Simulation summary

Within RPBE, a 2D slab of gallium(II) sulfide (uniaxial strain εyy = +1%, y in-plane and ⊥ shortest lattice vector) is found to have an energy relative to the unstrained cell of 0.646 meV/atom and a uniaxial stress, positive in tension of 0.678 N/m.
Ge15 Si1 (P3m1) was studied in Tersoff (force field), where its volume equals 22 Å³ per atom.